With SevenNet-l3i5 (machine-learned potential), we obtain for Ir3AgCu4 intermetallic [Pmm2] a shear modulus (Hill average) of 48.53 GPa, a Young's modulus (Hill average) of 134.0 GPa, a Poisson's ratio (Hill average) of 0.380, a longitudinal speed of sound in a polycrystal of 4.227 km/s, a transverse speed of sound in a polycrystal of 1.858 km/s and an elastic Debye temperature of 260.0 K.
With SevenNet-0 (machine-learned potential), we obtain for Sc4PSe3 [I4/mmm] (keeping the Sc4AsSe3 lattice) a shear modulus (Hill average) of 32.11 GPa, a Young's modulus (Hill average) of 83.48 GPa, an elastic constant C11 of 140.1 GPa, an elastic constant C12 of 35.12 GPa, an elastic constant C13 of 33.62 GPa and an elastic constant C33 of 140.6 GPa.
Calculations on CaLaBiZrO6 [R3] with SevenNet-0 (machine-learned potential) yield a shear modulus (Hill average) of 39.87 GPa, a Young's modulus (Hill average) of 102.8 GPa, an elastic constant C11 of 174.8 GPa, an elastic constant C12 of 88.94 GPa, an elastic constant C13 of 46.43 GPa and an elastic constant C33 of 86.49 GPa.
Calculations on Ba2AuNiSb2 (barium gold nickel antimonide) [P-6m2] with MACE-MPA-0 (machine-learned potential) yield a shear modulus (Hill average) of 25.74 GPa, a Young's modulus (Hill average) of 65.49 GPa, an elastic constant C11 of 101.6 GPa, an elastic constant C12 of 46.28 GPa, an elastic constant C13 of 25.33 GPa and an elastic constant C33 of 58.86 GPa.